Simulation summary

IrAg2In3 (P2/m, No. 10) by r²SCAN (remark: without LO-TO splitting) => top optical phonon 180 cm-1
Gd3Te2Se (P-3m1, No. 164) by HSE (remark: not the ground state) => volume 28.1 Å³/atom
Cs2CaI4 (I4/mmm), +1.6% biaxial strain in the (001) plane, other dimensions held by HSE => computed smallest direct gap 4.865 eV
ferrous pyrophosphate (C2/m, No. 12) by r²SCAN => mean distance from Fe to its 6 nearest neighbours 2.145 Å